{"formula": "Al at the interface of a Σ13 (510)[001] symmetric tilt bicrystal of fcc Cu", "case": "substituting for Cu, 3.07 solute atoms per nm²", "xc": "r2SCAN + Landauer transport", "remark": "this method missed its lab check on pure metals' clean boundaries; may not be converged", "specific resistance added to the clean boundary's [fΩ m²]": 0.047, "specific resistance [fΩ m²]": 0.160, "mean electron reflection probability [%]": 15.3, "Landauer conductance per area [×10¹⁵ S/m²]": 0.9573}